Crystal	Space group	Theory	Remark	Total-energy difference E − E_P2/m [meV atom⁻¹]
Fe3Pt	P4/mmm	RPA@PBEsol	doubtful: it includes the strain energy of another functional's geometry	-8.76